{"formula": "4H-SiC, doped with 10^18.85 cm⁻³ Al, grown at 1900 °C with anion share 1", "xc": "VASP (PBEsol with hybrid band edges)", "remark": "in holes, at the solubility limit", "log10 of the doping limit per cm³": 17.52}
{"formula": "Ge:Ga ([Ga] = 10^20.27 cm⁻³) grown at 800 °C", "xc": "VASP (PBEsol with hybrid band edges)", "remark": "in holes, at the solubility limit", "log10 of the doping limit per cm³": 20.58}